Computed values

At the PBEsol level, Bi substituting for Si in high-pressure clinoenstatite (MgSiO3) (C2/c) (1 in 8) shows a substitutional energy of 7.5 eV.